Task: estimate the vdW-DF-cx result for Br3 Mo1 (space group #12).
Answer: largest atomic spin magnetic moment 2.367 μ_B

Q: What does HISS give for ordered BaAl$_{1.5}$Ga$_{0.5}$Te$_{4}$ (space group #111) (remark: doubtful)?
A: The directionally averaged hole effective mass (harmonic mean) is 0.482 m₀.